Task: estimate the r²SCAN on r²SCAN+rVV10 geometries result for a surface Ru atom (bonded to H, O and 9 Ru; 1.1 Å below the adsorbate-free surface's top heavy atom) beside the adsorbed product of the step MeOH → OMe* + H* (MeOH dissociates at a bond to H) on O(2×2)/Ru(0001) surface with hcp-site O at 1/4 ML coverage (adsorbed at a surface density of 0.99 × 10¹⁴ per cm²) (remark: the product may have lower forms).
Answer: ground-state Bader charge of Ru 0.27 e and Bader atomic charge q(Ru) in the core-hole final state, hole charge counted -0.05 e